DFT results

Si(100)-(2×1) bearing one Cl on each dimer atom, 3.4 per nm² of these then exchanged for F, one impact of a neutral 25 eV Ar atom, incident along the normal, aimed at a point 0.1 Å from the highest Si atom, on a line that passes 0.58 Å from F 1.5 Å above the top and 0.10 Å from Si at the top, slab at 0 K, depths below the host's highest atom, negative above it
functional: r2SCAN molecular dynamics
remark: one trajectory, not a mean
slab KE at t = 43.3 fs: 15.79 eV
slab KE at t = 63.8 fs: 15.71 eV
slab KE at t = 144.5 fs: 4.84 eV
slab KE at t = 210.5 fs: 5.31 eV
slab KE at t = 240.5 fs: 7.74 eV
slab KE at t = 301 fs: 7.17 eV

uncovered Mo(110) substrate, one impact of a neutral 75 eV Ar atom, incident along the normal, aimed at a point 0.1 Å from the middle of the widest gap between the top atoms, on a line that passes 1.56 Å from Mo at the top and 1.72 Å from Mo at the top, slab at 0 K, depths below the host's highest atom, negative above it
functional: r2SCAN molecular dynamics
remark: one trajectory, not a mean
slab KE at t = 22.1 fs: 3.14 eV
slab KE at t = 26.4 fs: 7.60 eV
slab KE at t = 30.4 fs: 19.13 eV
slab KE at t = 68.8 fs: 46.98 eV
slab KE at t = 163.4 fs: 23.21 eV
slab KE at t = 225.9 fs: 23.23 eV

uncovered W(100) substrate, one impact of a neutral 25 eV He atom, incident along the normal, on a line that passes 0.93 Å from W at the top and 1.44 Å from W 1.5 Å below the top, slab at 0 K, depths below the host's highest atom, negative above it
functional: r2SCAN molecular dynamics
remark: one trajectory, not a mean
slab KE at t = 415.6 fs: 5.81 eV

bare a-Al2O3 surface, one impact of a neutral 35 eV Ar atom, incident along the normal, aimed at a point 0.1 Å from the middle of the widest gap between the top atoms, on a line that passes 0.60 Å from O 1.6 Å below the top and 1.78 Å from Al 1.7 Å below the top, slab at 0 K, depths below the host's highest atom, negative above it
functional: r2SCAN molecular dynamics
remark: one trajectory, not a mean; a learned potential made the glass
slab KE at t = 1 fs: 0.00 eV
slab KE at t = 6 fs: 0.00 eV
slab KE at t = 11 fs: 0.05 eV
slab KE at t = 16.1 fs: 1.77 eV
slab KE at t = 18.3 fs: 4.61 eV
slab KE at t = 23 fs: 11.99 eV

Si-CH3-capped amorphous SiO2 with 4.1 groups per nm², one impact of a neutral 25 eV Ar atom, incident along the normal, on a line that passes 1.54 Å from O 3.2 Å below the top and 1.40 Å from O 5.8 Å below the top, slab at 0 K, depths below the host's highest atom, negative above it
functional: r2SCAN molecular dynamics
remark: the total energy wasn't well conserved; one trajectory, not a mean; a learned potential made the glass
slab KE at t = 36.7 fs: 0.06 eV
slab KE at t = 42.9 fs: 0.78 eV
slab KE at t = 72.2 fs: 7.12 eV
slab KE at t = 106.7 fs: 8.10 eV
slab KE at t = 243.2 fs: 6.72 eV
slab KE at t = 340.7 fs: 5.51 eV

clean monoclinic HfO2(-111) surface, one impact of a neutral 25 eV Ar atom, incident at 75° from the normal, on a line that passes 1.67 Å from Hf 0.9 Å below the top and 1.94 Å from O 0.4 Å below the top, slab at 0 K, depths below the host's highest atom, negative above it
functional: r2SCAN molecular dynamics
remark: the total energy wasn't well conserved; one trajectory, not a mean
slab KE at t = 36.6 fs: 0.01 eV
slab KE at t = 42.6 fs: 0.01 eV
slab KE at t = 78.1 fs: 0.23 eV
slab KE at t = 85.5 fs: 0.39 eV
slab KE at t = 103.1 fs: 0.83 eV
slab KE at t = 133.8 fs: 0.82 eV

1L-MoS2, one impact of a neutral 50 eV Ar atom, incident at 75° from the normal, on a line that passes 1.18 Å from S at the top and 0.63 Å from S at the top, slab at 0 K, depths below the host's highest atom, negative above it
functional: r2SCAN molecular dynamics
remark: one trajectory, not a mean
slab KE at t = 0.8 fs: 0.00 eV
slab KE at t = 5 fs: 0.00 eV
slab KE at t = 9.2 fs: 0.00 eV
slab KE at t = 13.4 fs: 0.00 eV
slab KE at t = 17.6 fs: 0.00 eV
slab KE at t = 21.8 fs: 0.00 eV

β polymorph of Si3N4 with 6.0 NH2 and 6.0 NH per nm² on its (0001) facet, one impact of a neutral 25 eV Ar atom, incident along the normal, aimed at a point 0.1 Å from the highest Si atom, on a line that passes 0.52 Å from H 0.9 Å above the top and 0.98 Å from N at the top, slab at 0 K, depths below the host's highest atom, negative above it
functional: r2SCAN molecular dynamics
remark: one trajectory, not a mean
slab KE at t = 203.9 fs: 6.32 eV

uncovered Ru(0001) substrate, one impact of a neutral 75 eV Ar atom, incident along the normal, aimed at a point 0.1 Å from the middle of the widest gap between the top atoms, on a line that passes 1.46 Å from Ru at the top and 1.58 Å from Ru at the top, slab at 0 K, depths below the host's highest atom, negative above it
functional: r2SCAN molecular dynamics
remark: one trajectory, not a mean
slab KE at t = 112.4 fs: 11.40 eV
slab KE at t = 154.4 fs: 20.00 eV
slab KE at t = 664 fs: 11.56 eV

uncovered TiN(100) substrate, one impact of a neutral 25 eV Ar atom, incident along the normal, on a line that passes 1.08 Å from N at the top and 1.12 Å from Ti 0.2 Å below the top, slab at 0 K, depths below the host's highest atom, negative above it
functional: r2SCAN molecular dynamics
remark: one trajectory, not a mean
slab KE at t = 38.5 fs: 10.40 eV
slab KE at t = 65.5 fs: 6.61 eV
slab KE at t = 88 fs: 5.58 eV
slab KE at t = 107.6 fs: 7.70 eV
slab KE at t = 140.7 fs: 10.62 eV
slab KE at t = 158.7 fs: 10.27 eV